{"formula": "aqueous cleavage of the Sb-O bond of Sb(OH)2-OSb(OH)2 (a cluster model of the native oxide of a III-V compound of Sb) by H2O2 (keeping its O-O bond)", "case": "with 3 extra explicit water molecules and 1 M etchant, via an associative route", "xc": "PBE0-D3(BJ)/SMD//B3LYP-D4", "remark": "this method missed its lab check", "Gibbs free energy barrier at 25 °C (largest rise from the reactants or any preceding minimum) [kJ mol⁻¹]": 60.6, "log10 k (Eyring, per bond, k in s⁻¹, 25 °C, 1 M etchant)": 2.2}
{"formula": "hydrolytic Si–O bond scission in water for the SiH(OSiH₃)₂–OSiH₃ cluster model of hydrogen silsesquioxane (HSQ)", "case": "in neat water with 3 additional explicit waters, associative route", "xc": "PBE0-D3(BJ)/SMD//B3LYP-D4", "remark": "this method missed its lab check", "Gibbs free energy barrier at 25 °C (largest rise from the reactants or any preceding minimum) [kJ mol⁻¹]": 80.3, "log10 of the Eyring rate constant per bond (s⁻¹) in pure water at 25 °C": -1.3}